## BN (space group Fmm2), +0.75% (010) biaxial strain
LDA results
strain energy: 3.362 meV per atom
half-trace of the in-plane stress tensor (compression negative): 7.970 GPa

## CrB-type YGe
r²SCAN results
volume: 22.7 Å³ per atom

## Hf3SnO8 (space group Amm2), +2.4% biaxial strain in the (001) plane
PET-MAD-S 1.6+D3(BJ) (machine-learned potential) results
strain energy: 22.57 meV per atom
half-trace of the in-plane stress tensor (compression negative): 13.02 GPa

## Ga6Se7 (space group P2_1/m), at 8 GPa
SCAN results
volume: 19.3 Å³ per atom

## LiCuH2 (space group P4/mmm)
LAK results
calculated bandgap: 0.00 eV

## LiLaVO4 (space group P4/nmm)
PBE+U results
maximum site-projected spin moment: 0.990 μB

## Ba2HfZrO6 (space group P4/mmm), +2.25% strain applied along the [001] axis
PBEsol results
remark: without LO-TO splitting
highest optical phonon frequency at Γ: 653 cm⁻¹

## Sb2AlP3 (space group P-3m1)
r²SCAN results
remark: doubtful: it includes the strain energy of another functional's geometry
E_f: 0.04 eV per atom